compound & space group & case & functional & remark & result \\
\hline
MoSi2-type Au2Al & I4/mmm & (100) surface, 11.7 Å film & r2SCAN+SOC & - & density of states within about 0.2 eV of the Fermi energy 0.241 states/eV per atom \\
Hf$_3$TiO$_8$ & P$\bar{4}$3m, No. 215 & P$_{O}$ (3-fold site), 1 in 16 & TM & - & net magnetic moment of the simulation cell (spin only) 1 Bohr magnetons; highest spin moment of any atom 0.275 Bohr magnetons \\
Sr$_3$Ca$_2$Al$_5$Sn & P$\bar{6}$m2, No. 187 & neutral Vac$_{Sr}$ (5-fold site), 33-atom cell, from the pure elements & PET-OMAD-S (machine-learned potential) & - & formation energy 2.22 eV \\
Zr$_3$Ta$_2$C$_5$ & C2/m, No. 12 & (100) slab, 14.0 Å film & AM05 & - & density of states within about 0.2 eV of the Fermi energy 0.412 states/eV per atom \\
FeB-type TiSi & Pnma & (110) surface, 9.5 Å film & DFT (PBEsol) & - & density of states within about 0.2 eV of the Fermi energy 0.575 states/eV per atom \\
HfZr3CN3 & P4mm & (110) surface, 9.1 Å film & r2SCAN+SOC & doubtful: it includes the strain energy of another functional's geometry & surface energy 1.58 J m-2 \\
delafossite silver indium oxide & - & Fe$_{In}$, 1 in 7 & PBEsol+SOC & - & net magnetic moment of the simulation cell (spin only) 1.076 Bohr magnetons; highest spin moment of any atom 1.076 Bohr magnetons; magnitude of the largest atomic orbital magnetic moment 0.467 Bohr magnetons \\
YInSeS$_2$ & Cm, No. 8 & - & HSE06+D3 & - & mean shortest distance from S to any other atom 2.466 Å \\
Rb$_2$NaMgF$_6$ & Fm$\bar{3}$m, No. 225 & - & WC & - & density of states within about 0.4 eV of the Fermi energy 1.435 states/eV per atom \\
Ag$_4$SnSe$_5$ & - & slab model of the (001) surface, about 8 Å thick, with Zr for the outermost Sn & DFT-LDA & - & E$_{vac}$ − E$_F$ 5.43 eV \\
Zr5Al3 & Fmmm & - & DFT (PBEsol) & - & theoretical band gap 0.00 eV \\
PtNiCuAl$_3$ & P3m1, No. 156 & neutral Vac$_{Pt}$, 36-atom cell & r2SCAN meta-GGA & - & density of states within about 0.4 eV of the Fermi energy 0.259 states/eV per atom \\